Computed values

| Crystal | Case | Functional | Remark | Shortest bond length Hf-O [Å] | Longest bond length Hf-O [Å] | Bond length Hf-F [Å] | Bond length Hf-O (to the adsorbate) [Å] |
|---|---|---|---|---|---|---|---|
| amorphous HfO2 surface at a coverage of 6.7 F atoms per nm² | surface Hf atom (bonded to 5 O and F, and to O of the adsorbate; 3.3 Å below the adsorbate-free surface's top heavy atom) beside intact adsorbed hexafluoroacetylacetone (enol), adsorbed at an areal density of 0.84/nm² | r2SCAN+rVV10 | one small patch, and a learned potential made the glass; the surface is metastable, as it has a lower form; a bond of the surface opens | 1.98 | 2.75 | 2.14 | 2.07 |